DFT results

We ran B3LYP-D4/C-PCM with no outer waters on [TeOF₅]⁻ in aqueous solution (S = 0 state in an octahedral environment) and found that its shortest bond length from Te to F is 1.931 Å, its longest bond length from Te to F is 1.936 Å and its bond length from Te to oxo is 1.818 Å.